{"formula": "gaseous AuMe(N2)", "case": "name: (dinitrogen)(methyl)gold", "xc": "ωB97M-V without VV10//ωB97X-D3(BJ)", "remark": "not checked against measurements", "mean static electronic polarizability [Å³]": 9.23}
{"formula": "gaseous GaMe(hfac)", "case": "name: (hexafluoroacetylacetonato)(methyl)gallium", "xc": "ωB97M-V without VV10//ωB97X-D3(BJ)", "remark": "not checked against measurements", "mean static electronic polarizability [Å³]": 16.5}